Computed values

formula  case  functional  remark  result
one N atom replacing one O atom in amorphous In-Ga-Zn oxide (In:Ga:Zn atomic ratio 2:1:1)  first shell of the O site before the defect is introduced: Zn at 1.94 Å, In at 2.12, 2.14 and 2.19 Å  HSE06  a learned potential made the glass; not checked against measurements, and a related check on crystals missed; one site in one model  energy change on filling the oxygen vacancy from ½N2 (charge 0 before and -1 after, Fermi level at the conduction band edge, negative if favourable) 0.31 eV; energy change on filling the oxygen vacancy from ½N2 (charge +2 before and -1 after, Fermi level at the conduction band edge, negative if favourable) 0.04 eV
Cl on O's site in amorphous InGaZnO4 of low density (4.75 g/cm³)  at an O site originally bonded to Zn at 2.06 Å, In at 2.07 Å, In at 2.09 Å  r2SCAN  a learned potential made the glass; not checked against measurements; one site in one model  energy change on filling the oxygen vacancy from ½Cl2 (charge 0 before and +1 after, Fermi level at the conduction band edge, negative if favourable) -1.85 eV; energy change on filling the oxygen vacancy from ½Cl2 (charge +2 before and +1 after, Fermi level at the conduction band edge, negative if favourable) -2.49 eV
one N atom replacing one O atom in amorphous In-Ga-Zn oxide (In:Ga:Zn atomic ratio 1:2:1)  site: O, original bonds: O–Ga 1.82 Å, O–Ga 1.90 Å, O–In 2.20 Å  HSE06  a learned potential made the glass; not checked against measurements, and a related check on crystals missed; one site in one model  energy change on filling the oxygen vacancy from ½N2 (charge 0 before and -1 after, Fermi level at the conduction band edge, negative if favourable) 0.07 eV; energy change on filling the oxygen vacancy from ½N2 (charge +2 before and -1 after, Fermi level at the conduction band edge, negative if favourable) 0.08 eV
one F atom replacing one O atom in amorphous In-Ga-Zn oxide (In:Ga:Zn atomic ratio 3:1:1)  O site, first coordination shell in the undefected structure: 3 In at 2.09, 2.12, 2.15 Å  HSE06 (relaxed in HSE06)  a learned potential made the glass; not checked against measurements; one site in one model  energy change on filling the oxygen vacancy from ½F2 (charge +2 before and +1 after, Fermi level at the conduction band edge, negative if favourable) -4.29 eV